Calculated properties

| compound | case | method | remark | energy of the activated complex (ref. charge-neutral passivated site alone and free HCl) [eV] | final-state energy relative to the isolated neutral passivated site and gas-phase HCl [eV] | total-energy change from separated reactants to separated products [eV] |
|---|---|---|---|---|---|---|
| silicon dangling bond back-bonded to three oxygen atoms near the interface of SiO₂ with Si(110) | 4.3 Å into the amorphous SiO2 from interface 2, total charge 0, reaction: Si-H + HCl → Si-Cl + H2 | RPBE | one path at one site in one model; not checked against measurements | 2.87 | 0.38 | 0.00 |